formula & functional & remark & activation energy for adatom hopping along the easiest direction [eV] \\
\hline
nickel adatom on ruthenium (0001) & PBEsol & the same calculation in r2SCAN+rVV10 missed its lab check on barriers & 0.272 \\